DFT results

Compound; Symmetry; Case; Method; Result; expt.
ErTmAg2Te4; Cmm2; -; r2SCAN+rVV10 shifted to the HSE06 gap; "refractive index for 589 nm light polarised parallel to the a-axis 3.75; refractive index along the b axis at 589 nm 3.75; c-axis refractive index at 589 nm 3.70"; -
Ca3Cu3Ga; C2/m; -; r²SCAN; "CIE L* 83; colour parameter a* -1; CIE 1976 b* coordinate 7; CIELAB chroma C* 7"; -
ScSrAsO; #26; -; r²SCAN; "per-atom electron population of the occupied Sc(3d) states 1.5; Sc 3d-band center vs. VBM (occupied states) -2.73 eV; per-atom electron population of the occupied As(4s) states 1.7; As 4s-band center vs. VBM (occupied states) -9.38 eV; per-atom electron population of the occupied As(4p) states 4.6; As 4p-band center vs. VBM (occupied states) -1.20 eV"; -
SnAg2F8; #12; 119Sn Mössbauer spectroscopy; r²SCAN; "Sn isomer shift δ (vs. CaSnO3 or SnO2) -0.27 mm/s; ΔEQ(Sn) -0.36 mm/s; Vzz at the Sn nucleus 4.34 ×10²¹ V/m²; ηQ(Sn) 0.02"; -
C12H8CdN8; #15; -; r2SCAN+rVV10; enthalpy of formation 0.1 eV per atom; -
Co2Sc2Si; #71; -; r²SCAN; "absorption cross section per unit volume of a small sphere in water from 400 to 700 nm 15 μm²/μm³; absorption cross section per unit volume of a small sphere in water from 700 to 1350 nm 5.1 μm²/μm³"; -
Pt9MnLa2; #123; -; r²SCAN; net magnetic moment μ 0.0 μ_B/atom; -
SnCuSm; #194; -; r²SCAN; "C11 168 GPa; C12 59.8 GPa; C13 49.6 GPa; C33 88.2 GPa; C44 54.4 GPa"; -
CoSn2V3(PO4)6; P1; -; r2SCAN+U; "dNN(P–O) 1.50 Å; dNN(V–O) 1.78 Å; dNN(Co–O) 2.00 Å; dNN(Sn–O) 2.18 Å"; -
Sn2Ti3Mn3O16; #8; -; r2SCAN+U shifted to the HSE06 gap; "zero-frequency electronic refractive index 2.23; ε_inf 4.98; real part of the complex refractive index at 589 nm 2.33; optical anisotropy Δn in the long-wavelength limit 0.183; birefringence (λ = 589 nm) 0.213; νd 17"; -
O2F; #8; -; r2SCAN+rVV10; "hole effective mass at 17° from the normal to the bc plane 4.8 m₀; hole mass along the b-axis 25 m₀; hole effective mass mh* at 17° from [001] 29 m₀"; -
Ba5La3Se8; R-3m; -; r2SCAN+rVV10; "dNN(La–Se) 3.08 Å; dNN(Ba–Se) 3.19 Å"; -
Mn2O4B; #14; -; r2SCAN+U; bulk modulus B 139 GPa; -
C15H13NO5S; #2; -; r2SCAN+rVV10; "hole effective mass at 4° from the a axis 2.2 m₀; hole effective mass mh* at 4° from the b* axis 26 m₀"; -
C12H14Br2CuN2; #14; -; r2SCAN+rVV10; "per-atom electron population of the occupied N(2p) states 3.5; N 2p-band center vs. VBM (occupied states) -5.28 eV; per-atom electron population of the occupied H(1s) states 0.7; H 1s-band center vs. VBM (occupied states) -5.99 eV; per-atom electron population of the occupied Cu(3d) states 9.4; Cu 3d-band center vs. VBM (occupied states) -2.29 eV"; -
MgBa4Na3; #123; -; r²SCAN; "mean atoms-in-molecules (AIM) charge on Na -0.31 e; mean atoms-in-molecules (AIM) charge on Ba 0.60 e; mean atoms-in-molecules (AIM) charge on Mg -1.47 e"; -
WRu3; Imm2; -; r²SCAN; "dNN(W–Ru) 2.66 Å; smallest ruthenium–ruthenium separation d_min 2.68 Å"; -
Ca2Rh2Si; C2/c; -; r²SCAN; C46 4.5 GPa; -
L10 NiPt; P4/mmm; -; r²SCAN; calculated E_gap 0.0 eV; Pt0.5Ni0.5 (alloy, disordered fcc, Fm-3m): band gap 0 eV (a metal, no gap)
Al2Pd9Te; #123; -; r²SCAN; density of states at the Fermi level 0.65 per eV per atom; -
ZnAuZr4C2; #187; -; r²SCAN; "imaginary part of the interband dielectric function at 3 eV 15; imaginary part of the interband dielectric function at 5 eV 7.6"; -
SrIrPd2Ga4; R-3m; -; r²SCAN; "imaginary part of the interband dielectric function at 3 eV 7.6; imaginary part of the interband dielectric function at 5 eV 7.1"; -
MnCa3O4; #65; -; r2SCAN+U; "n-type DOS effective mass 0.98 m₀; NC (300 K) 2.4e+19 cm^-3; energy separation to the next conduction band of the same spin 0.05 eV; hole eff. mass 2.4 m₀; effective hole mass for density of states calculations 11 m₀; 300 K effective density of valence-band states NV 9.4e+20 cm^-3"; -
C6H8BrN; #62; -; r2SCAN + SOC; "spin-orbit-induced spin splitting in the valence band 0.00 meV; spin-splitting parameter α of the valence band 0.00 eV Å; conduction-band spin splitting 0.00 meV; spin-splitting parameter α of the conduction band 0.00 eV Å"; -
Rb2Ce2CdSe6; C2/m; -; r2SCAN+rVV10; "avg. Bader vol. (Rb) 29.4 Å3; avg. Bader vol. (Ce) 19.4 Å3; avg. Bader vol. (Cd) 18.9 Å3; avg. Bader vol. (Se) 38.2 Å3"; -
SnY4Te2S; #74; -; r2SCAN+rVV10; "dNN(Y–S) 2.86 Å; dNN(Y–Sn) 2.96 Å; dNN(Y–Te) 3.07 Å"; -
IrRuMoW; #47; -; r²SCAN; "C44 258 GPa; C55 204 GPa; C66 201 GPa"; -
SrNa2GeS4; #161; -; r2SCAN + SOC; "spin-orbit-induced spin splitting in the valence band 0.00 meV; conduction-band spin splitting 0.00 meV"; -
SrIrGa4; Cmcm; -; r²SCAN; V/N 19 Å³ per atom; -
PtTi2Te6; P-31m; -; r2SCAN+rVV10; Fermi-level density of states g(EF) in the presence of SOC 0.39 per eV per atom; -
USr2O5; #14; -; r²SCAN; "C11 161 GPa; C12 68.2 GPa; C13 55.3 GPa; C22 162 GPa; C23 65.1 GPa; C33 168 GPa"; -
TlAg2ScF6; R-3; -; r²SCAN; "per-atom electron population of the occupied Sc(3d) states 1.0; Sc 3d-band center vs. VBM (occupied states) -4.01 eV; per-atom electron population of the occupied F(2p) states 5.6; F 2p-band center vs. VBM (occupied states) -3.39 eV"; -